unsupported 5-cation-layer ZrO₂ (1̄11) slab cleaved from the monoclinic P21/c phase, with 1 H2O taken up on each face per 44 Å² cell / one-shot HSE06 on r²SCAN+rVV10 orbitals and geometries (remark: this method missed its lab check; sensitive to the arrangement of H; the k-mesh can miss a band edge) / ionisation energy from the bulk band edge (mean of both faces) 7.22 eV
a free-standing (111) film of 5 cation layers cut from polar orthorhombic (Pca21) HfO2, polar axis c, with 1 × (3 O replaced by 2 N) on each face per 45 Å² cell / r²SCAN+rVV10 (remark: not checked against measurements; the k-mesh can miss a band edge) / ionization potential E_vac − E_VBM at the positively polarized surface 5.67 eV / ionisation potential at the negatively polarised face 6.43 eV / electron affinity E_vac − EC on the side with positive bound polarization charge 2.32 eV / EA (negative polar face) 3.08 eV / computed band gap Eg (counting any surface states) 3.35 eV
a free-standing (001) film of 8 cation layers cut from monoclinic (P21/c) Hf0.5Zr0.5O2, Hf and Zr in alternate planes, in-plane lattice relaxed, with areas as cut, bare / one-shot HSE06 on r²SCAN+rVV10 orbitals and geometries (remark: this method missed its lab check; the k-mesh can miss a band edge) / ionization energy (IE) from the bulk VBM to the higher of the two faces' vacuum levels 8.68 eV / IE from the bulk valence band edge (lower-E_vac face) 8.50 eV